Calculated properties

We ran HSE06 on the (010) face of MgCdZn3Te5 in Cm, #8 (film 4.4 angstroms in thickness) and found that its computed smallest direct gap is 3.178 eV.
We ran PBEsol on Ga3AlN2P2 in R3m, #160 and found that its volume is 15.5 Å³/atom.
We ran r2SCAN on the point defect Hg_Ga in rhombohedral perovskite LaGaO3 (1 in every 6 substituted) and found that its net spin moment of the cell is 1 μB and its largest spin moment on one atom is 0.221 μB.
We ran r2SCAN on SrCrF5 in C2/c, #15 and found that its largest spin moment on one atom is 2.519 μB.
We ran PET-OMat-S (machine-learned potential) on CuIrS2 in P21/m and found that its shear modulus (Hill average) is 32.03 GPa, its Young's modulus (Hill average) is 86.53 GPa, its Poisson's ratio (Hill average) is 0.351, its longitudinal speed of sound in a polycrystal is 4.427 km/s, its transverse speed of sound in a polycrystal is 2.123 km/s and its elastic Debye temperature is 267.8 K.
We ran HSE06 on the point defect V_F^0 (4-fold site) in CsCOF3 in P21/c, #14 (24 atoms per supercell) (remark: doubtful: a label or description may not fit the structure that was computed) and found that its mean outward shift of the defect site's first shell of neighbours is -0.114 Å.
When the point defect Ga_Ge (site 4 of 4) in SnGe2Te3 in Cm, #8 (1 in every 12 substituted) is calculated with HSE06, the computed widest gap near the Fermi level is 0.553 eV and the computed gap between filled and empty levels is 0.000 eV.
We ran LAK on the point defect Cl_Se in SnSSe in P63mc, #186 (25% Cl doping) and found that its net spin moment of the cell is 0.906 μB and its largest spin moment on one atom is 0.317 μB.
We ran PBEsol on the point defect V_N^0 (next to 1 Ta and 5 W) in Ta2W3MoN6 in Cm, #8 (36 atoms per supercell) and found that its density of states within about 0.4 eV of the Fermi level is 0.363 states/eV per atom.
We ran LDA on Mg15Rh3CuHg2 in C2/m, #12 (remark: doubtful: it includes the strain energy of another functional's geometry) and found that its formation energy is -0.22 eV/atom.
When the point defect V_Pt^0 in PtNiCu2 in I-4m2, #119 (32 atoms per supercell) is calculated with r2SCAN, the mean outward shift of the defect site's first shell of neighbours is -0.052 Å and the largest shift of a host atom is 0.108 Å.
We ran rMS-RPBEl on TaFeRhZn in F-43m, #216 and found that its computed band gap is 0.00 eV.
When the (110) surface of CrCo5Ga4 in P4/mmm (4.0 Å film) is calculated with PET-OMat-S (machine-learned potential), the surface energy is 1.58 J/m2.
We ran LDA on the point defect Zr_Hf in HfFe2Al in P4/mmm, #123 (25% Zr doping) and found that its density of states within about 0.4 eV of the Fermi level is 1.125 states/eV per atom, its spin polarisation near the Fermi level is -28.65 %, its net spin moment of the cell is 2.258 μB and its largest spin moment on one atom is 0.332 μB.
When the (10-10) face of Ca2Au6Sb in P-3m1, #164 (film 22.0 angstroms in thickness) is calculated with r2SCAN, the computed band gap is 0.00 eV.
We ran TPSS on the (11-20) face of Sc2CSe in R3m, #160 (film 5.6 angstroms in thickness) and found that its electron affinity is 2.71 eV.
We ran vdW-DF-C09 on the point defect Sr_Ba in BaCaZnSe3 in Cmcm, #63 (1 in every 6 substituted) (remark: doubtful: it includes the strain energy of another functional's geometry) and found that its substitution energy is 0.33 eV.
When the point defect Vac_Si^0 (next to 1 Co, 3 Ni and 6 Si) in V2CoNi2Si4 in P3m1, #156 (36 atoms per supercell) is calculated with PBEsol, the density of states within about 0.4 eV of the Fermi level is 0.782 states/eV per atom, the spin polarisation near the Fermi level is 7.47 %, the net spin moment of the cell is 4.978 μB and the largest spin moment on one atom is 1.055 μB.
We ran PBEsol+DMFT on BaMn3As3 in P63/m, #176 and found that its computed band gap is 0.00 eV.
When Ni2In3 in P-3m1, #164 is calculated with r2SCAN, the density of states within about 0.2 eV of the Fermi level is 0.313 states/eV per atom.
We ran optB88-vdW on TiCuAl5 in R3m, #160 and found that its density of states within about 0.4 eV of the Fermi level is 0.576 states/eV per atom.
We ran PBEsol+U on LiTiSi2O6 in C2/c, #15 and found that its magnetic moment is 0.10 μB/atom.
When Bi substituting for Sb (site 4 of 5) in In7PAsSb5 in P1 (1 in 10) is calculated with optB88-vdW (remark: doubtful: it includes the strain energy of another functional's geometry), the substitution energy is 0.34 eV.
We ran PBEsol on NiAu2Sn4 in C2/m and found that its density of states within about 0.2 eV of the Fermi level is 0.379 states/eV per atom.
When ZrAg2In in Fm-3m is calculated with r²SCAN+SOC, the volume is 19.3 Å³/atom.
We ran r2SCAN on La2Pd2In in P4/mbm and found that its lattice constant a is 7.944 Å, its lattice constant c is 3.939 Å, its density is 8.089 g/cm³, its mean distance to the nearest neighbour is 2.952 Å and its shortest distance between two atoms is 2.866 Å.
We ran BEEF-vdW on the point defect Cu_Ni (next to 8 Ni and 4 V) in V4Ni5 in I4/mmm, #139 (1 in every 15 substituted) and found that its density of states within about 0.4 eV of the Fermi level is 1.163 states/eV per atom.
We ran r2SCAN on the point defect Bi_P^0 in Sc4PAsBi2 in P2/m, #10 (32 atoms per supercell) and found that its density of states within about 0.4 eV of the Fermi level is 0.257 states/eV per atom.
When the (100) face of TiNb3C2N2 in I4/mmm, #139 (film 6.6 angstroms in thickness) is calculated with optB88-vdW, the density of states within about 0.2 eV of the Fermi level is 0.445 states/eV per atom.
We ran HSE06 on Y3IrNi2Al3 in P31m, #157 and found that its density of states within about 0.4 eV of the Fermi level is 0.611 states/eV per atom.
We ran AM05 on a (110) thin film of LaIn (~14 Å thick) and found that its density of states within about 0.2 eV of the Fermi level is 0.837 states/eV per atom.
When the point defect Ti_Ta in KLa2TaO6 in R3, #146 (1 in every 4 substituted) is calculated with optB88-vdW, the net spin moment of the cell is 1 μB and the largest spin moment on one atom is 0.264 μB.